Calculated properties

## Cs6TeSF2 (Fm-3m)
PBE results
computed band gap: 1.87 eV

## beta-TaNO (P21/c), (0 1 0) facet, 5.0 Å film
HSE06@PBE results
computed band gap: 1.72 eV
experiment: bulk TaNO (P21/c): band gap = 2.29 eV

## L10 MnGa, (1 1 0) facet, 15.3 Å film
revPBE results
density of states within about 0.2 eV of the Fermi level: 0.569 states/eV per atom
spin polarisation near the Fermi level: -24.90 %
largest spin moment on one atom: 3.311 μB

## Al4P3As (R3m), (11-20) surface, 3.9 Å film
PBEsol results
mean distance to the nearest neighbour: 2.311 Å
distance between the film's outermost nuclei: 2.609 Å
shortest distance between two atoms: 2.293 Å